Computed values

Calculations on Ti in #191 (uniaxially strained by +2.4% along [1-100], zero transverse strain) with DFT-PBEsol (remark: doubtful: the average over energy may be far from the value at the Fermi level itself, and can even change the other way) yield a density of states within about 0.2 eV of the Fermi energy of 1.006 states/eV per atom.

With DFT (r2SCAN), we obtain for BeCd2STe2 in #186 (remark: without LO-TO splitting) a highest-frequency Γ mode without LO–TO splitting of 584 cm^-1.